Simulation summary

Ti3SiGe (Cmcm, no. 63) / optB88-vdW (remark: doubtful: it includes the strain energy of another functional's geometry) / formation energy per atom: -0.40 eV/atom
V2MoSe6 (P-6m2, no. 187), +2% axial strain along [11-20] at fixed cross-section / r2SCAN+rVV10 / mean nearest-neighbor separation: 2.505 Å / shortest Se–X distance (X in the first shell): 2.492 Å / longest Se bond length in the first coordination shell: 2.547 Å
GaB4N3P2 (R3m, no. 160) / GFN1-xTB (tight binding) / volume per atom: 9.6 Å^3/atom
Ba4Hf3S10 (I4/mmm, no. 139) / PBEsol / formation energy per atom: -1.94 eV/atom
C4H12F2CuN20 (P4nc, no. 104) / rVV10 / volume per atom: 9.1 Å^3/atom
Mg3Cu4Ga (I4/mmm) / HSE06 / lowest optical phonon frequency at Γ (imaginary shown as negative): 59.22 cm⁻¹
SrNiF4 (Cmcm, no. 63), in the unit cell of SrHgF4 / PBEsol / calculated bandgap energy: 0.46 eV
ordered Mg0.25Hg0.75Se0.75Te0.25 (P3m1, no. 156), biaxial ε∥ = +3%, (11-20) plane / LAK / strain energy per atom: 11.30 meV atom⁻¹ / average of the two in-plane principal stresses (tension taken as positive): 1.929 GPa
MnCoAl (I4mm, no. 107) / PET-OMat-S (machine-learned potential) (remark: doubtful: it relaxed to a cell whose proportions differ from the given one's by over 8%) / elastic modulus C44: 104.9 GPa / Poisson's ratio (Voigt–Reuss–Hill average): 0.278 / speed of sound (longitudinal, polycrystalline): 5.946 km s⁻¹ / polycrystalline transverse sound velocity: 3.296 km s⁻¹ / elastic Debye temperature θD: 470.1 K
GeSe2 (Fdd2, no. 43), shear strain of +1.8% between the [100] and [010] directions / HSE06 / calculated direct gap Eg,dir: 2.609 eV [experiment: unstrained GeSe2 (P21/c): band gap 2.5 eV (crystalline)]
ZrNb3C2P2 (P3m1, no. 156) / MACE-MPA-0 (machine-learned potential) / bulk modulus K: 226 GPa
NiAlPb (F-43m, no. 216) / WC / lowest optical phonon frequency at Γ (imaginary shown as negative): 177.6 cm⁻¹